Computed values

GaN–Al₀.₈Ti₀.₂O₁.₆ interface / r2SCAN meta-GGA (remark: a learned potential made the glass) / gate dielectric density 3.134 g/cm3 / electronic dielectric constant of the gate insulator 3.111
4H-SiC–Sc₀.₇Si₀.₃O₁.₆₅ interface / r2SCAN meta-GGA (remark: a learned potential made the glass) / gate dielectric density 3.206 g/cm3 / electronic dielectric constant of the gate insulator 3.405
amorphous Al0.8Ge0.2O1.6 on GaN / r2SCAN meta-GGA (remark: a learned potential made the glass) / gate dielectric density 3.375 g/cm3 / electronic dielectric constant of the gate insulator 2.780
single-layer MoS₂–Nb₀.₉Si₀.₁O₂.₄₅ interface / r2SCAN meta-GGA (remark: a learned potential made the glass; this method failed its lab check) / gate dielectric density 3.742 g/cm3 / electronic dielectric constant of the gate insulator 3.997
amorphous Al1O0.6N0.6 on monolayer WSe2 / r2SCAN meta-GGA (remark: a learned potential made the glass; this method failed its lab check) / gate dielectric density 3.007 g/cm3 / electronic dielectric constant of the gate insulator 3.534
InP–Sr₀.₈Si₀.₂O₁.₂ interface / r2SCAN meta-GGA (remark: a learned potential made the glass; this method failed its lab check) / gate dielectric density 4.058 g/cm3 / electronic dielectric constant of the gate insulator 2.974
GaN–Ti₀.₉Ta₀.₁O₂.₀₅ interface / r2SCAN meta-GGA (remark: a learned potential made the glass) / gate dielectric density 3.659 g/cm3 / electronic dielectric constant of the gate insulator 4.403
amorphous Ti0.8Ta0.2O2.1 on 4H-SiC / r2SCAN meta-GGA (remark: a learned potential made the glass) / gate dielectric density 3.971 g/cm3 / electronic dielectric constant of the gate insulator 4.258
amorphous Al0.8Ti0.2O1.6 on monolayer MoSe2 / r2SCAN meta-GGA (remark: a learned potential made the glass; this method failed its lab check) / gate dielectric density 3.134 g/cm3 / electronic dielectric constant of the gate insulator 3.111
SiGe–Ti₀.₈Si₀.₂O₂ interface / r2SCAN meta-GGA (remark: a learned potential made the glass; this method failed its lab check) / gate dielectric density 2.712 g/cm3 / electronic dielectric constant of the gate insulator 3.551
amorphous Sr0.8In0.2O1.1 on 4H-SiC / r2SCAN meta-GGA (remark: a learned potential made the glass) / gate dielectric density 4.669 g/cm3 / electronic dielectric constant of the gate insulator 3.442
amorphous Ti1O1.45N0.36 on GaAs / r2SCAN meta-GGA (remark: a learned potential made the glass; this method failed its lab check) / gate dielectric density 3.529 g/cm3 / electronic dielectric constant of the gate insulator 5.671
4H-SiC–AlScO₃ interface / r2SCAN meta-GGA (remark: a learned potential made the glass) / gate dielectric density 3.316 g/cm3 / electronic dielectric constant of the gate insulator 3.418
3C-SiC–Sc₀.₉Si₀.₁O₁.₅₅ interface / r2SCAN meta-GGA (remark: a learned potential made the glass; this method failed its lab check) / gate dielectric density 3.573 g/cm3 / electronic dielectric constant of the gate insulator 3.965
Ge–Al₀.₈Ta₀.₂O₁.₇ interface / r2SCAN meta-GGA (remark: a learned potential made the glass; this method failed its lab check) / gate dielectric density 4.182 g/cm3 / electronic dielectric constant of the gate insulator 2.951
amorphous Al0.9Pr0.1O1.5 on GaN / r2SCAN meta-GGA (remark: a learned potential made the glass) / gate dielectric density 3.436 g/cm3 / electronic dielectric constant of the gate insulator 2.838